Calculated properties

crystal	symmetry	case	theory	remark	result
ferroelectric orthorhombic zirconium(IV) oxide	-	interstitial potassium atom	DFT-HSE06	a lower state may be missing; the carriers may be the host's own; the host's gap may be too narrow; this method missed its lab check	ε(+1/0) − Ev 4.50 eV; Ec − ε(+1/0) 1.03 eV
CH3O* → HCHO* + H* on Rh(111)	-	-	RPBE//rev-vdW-DF2	not checked against measurements	ΔE_rxn (species adsorbed separately) -0.02 eV
polar orthorhombic (Pca21) Hf0.5Zr0.5O2 with Mo on 12.5% of the cation sites and compensating vacancies on 6.25% of the cation sites	-	stress-free, one quasi-random Zr14Hf12Mo4O64 cell, single domain, axis 1 the long one and 3 along the polarization as counted from fluorite	DFT (LDA)	not checked against measurements; uncertain, as one strain is very soft; functionals disagree widely	piezoelectric strain coefficient d33 -9.2 pm/V
entrance-channel complex for gas-phase formation of WO(SiClF2)Cl3 from WOCl4 and SiF2 by insertion	-	singlet	ωB97X-D3(BJ)	-	W–Cl distance (bond broken in the reaction) 2.40 Å; Mayer bond order of the W–Cl bond broken in the reaction 0.77; W–Si distance (bond formed in the reaction) 3.45 Å; bond order (Mayer) of the W–Si bond formed on going from reactants to products 0.03; Si–Cl distance (bond formed in the reaction) 2.61 Å; bond order (Mayer) of the Si–Cl bond formed on going from reactants to products 0.37
isolated neutral Kr–In atom pair	-	lowest electronic state found, relative to the separate atoms	scalar-relativistic PBE0	not checked against measurements	potential energy of interaction with the atoms 2.2 Å apart 2.801 eV; potential energy of interaction with the atoms 2.4 Å apart 1.434 eV; potential energy of interaction with the atoms 2.6 Å apart 0.722 eV; potential energy of interaction with the atoms 2.8 Å apart 0.350 eV; potential energy of interaction with the atoms 3 Å apart 0.158 eV; potential energy of interaction with the atoms 3.25 Å apart 0.046 eV
reaction Ir(cod)(Cp)* → Ir(cyclo[CCHCHCHCH])(cod)* + H* on Ir(211)	-	cod: 1,5-cyclooctadiene	r²SCAN+rVV10//rev-vdW-DF2	this method puts whole depositions too far uphill	ΔE_rxn (species adsorbed separately) -3.64 eV
AlHBr2 adsorbed on Al-terminated Al3Ti(110)	-	-	rev-vdW-DF2	this method missed its lab check	adsorption energy ΔE_ads (exothermic negative) -2.12 eV; formation energy relative to Al(s), HBr(g) and H2(g) -3.76 eV
perovskite (SrTiO3)_4 containing 1 substitutional Zr at Ti positions	-	(001) film clamped to the lattice of LaNiO3, space group P4, pseudocubic axes a ≤ b, single domain at 0 K and fixed strain	r²SCAN+rVV10 with PBEsol's Born charges and ε∞	this method missed its lab check; for one orientation of the dopants; the cell is polar, so this may be a frozen ferroelectric's response; omits the quantum motion that keeps real SrTiO3 non-polar	isotropic average of the static dielectric tensor 49.3; total (electronic + ionic) out-of-plane dielectric constant 41.4; static εr (E ∥ a) 53.3; total (electronic + ionic) dielectric constant along b 53.3; c-axis static κ 41.4
α-Ga2O3	R-3c	Mg on Ga's site, charge -1, no free-carrier scattering, 1e20 defects/cm³, averaged over directions	PBEsol (partly with r²SCAN force constants) + T-matrix and Boltzmann transport	the same calculation in r2SCAN missed its lab check on dopants that give free carriers; the defect's scattering is probably a little low	lattice thermal conductivity at 300 K with a boundary scattering length of 20 nm 5.51 W m⁻¹ K⁻¹; lattice thermal conductivity at 300 K with a boundary scattering length of 100 nm 8.49 W m⁻¹ K⁻¹; lattice thermal conductivity at 300 K with a boundary scattering length of 1000 nm 12.5 W m⁻¹ K⁻¹
wurtzite Al0.67Sc0.33N alloyed with Ca and Hf at 2.08% and 2.08% of the cation sites, respectively	-	stress-free, one quasi-random Al30Sc16HfCaN48 cell	HSE06 on r²SCAN+rVV10 geometries	this method missed its lab check	computed band-gap energy (counting any defect levels) 4.64 eV
bare Co(0001)	-	ordered monolayer of the phosphonic acid C6H7O3P (R-PO(OH)2 → RPO3* + H2, R = phenyl), 3.81 molecules per nm², 2 per cell	optB88-vdW on rev-vdW-DF2 geometries	not checked against measurements	grafting energy per molecule from the vapour onto the ungrafted surface (favourable when negative) -1.84 eV
polar orthorhombic Pca2₁ Hf0.5Zr0.5O2 with Y on an Hf site paired with a vacant O site at the 180° domain wall on (100)	-	with the tetragonal pattern reversed and the polar layers in register, cations ordered in planes that alternate along c, charge +1, defect at (0, 0, 0) and (0.25, -0.25, -0.25) of the non-polar parent's cell, 3-fold O site, one defect per 51 Å² of wall	HSE06 on r²SCAN+rVV10 geometries	not checked against measurements; the defect changes its form as the wall passes; a layer can be half reversed, so the wall's places are only nominal; a lower state, in which the wall leaves or distant rows reverse, isn't counted; the wall slides freely from some places; the wall is held partway through a step, so it depends on the defects' spacing; uncorrected for its images' field, which can attract the wall	defect–wall interaction energy, with attraction counted as positive 1.014 eV
4H-SiC	P63mc	Cu on Si's site, on the hexagonal site of Si, net spin 3 μB at charge 0 and 2 μB at charge -1	DFT-r2SCAN	such values missed their lab check	luminescence band width at 0 K for capture of an electron by the defect with charge 0 0.32 eV; emission linewidth at 0 K for hole capture by the -1 charge state 0.32 eV
a-In-Zn-O (cation ratio In:Zn = 1:3)	-	H atom (neighbours Zn at 1.67 Å (which has 3 O), Zn at 1.81 Å (3 O); nearest O at 2.84 and 2.84 Å) at an O vacancy holding two H (charge +2; as one H on metal and a hydroxyl; the missing O was bonded to 1 In and 3 Zn; nearest metals Zn at 2.0 Å, Zn at 2.3 Å, Zn at 2.4 Å, In at 2.4 Å and Zn at 3.2 Å)	LAK on r²SCAN geometries	such values missed their lab check, which had only other elements; a learned potential made the glass	C_Q(²H) 0.038 MHz; EFG asymmetry parameter η 0.87
Ti5Si3 (pentatitanium trisilicide)	P63/mcm	randomly distributed Ti vacancies, 6.2 per 100 lattice sites, or 10% of the Ti sites, atoms at rest, averaged over directions	LDA + Kubo-Greenwood on PBEsol geometries	not checked against measurements; the host has few or slow carriers, so it may be off severalfold	ρ0 246 μΩ-cm; residual electrical resistivity normalized by defect concentration 39 μΩ cm per % of sites
a-Al2O3 film with TaN(001) top and bottom electrodes and 4.8 × 10¹⁴ extra O atoms/cm²	-	interface 1	DFT-HSE06	one small model of the interface; this method failed its lab check	metal–dielectric conduction band offset (CBO) relative to EF 1.53 eV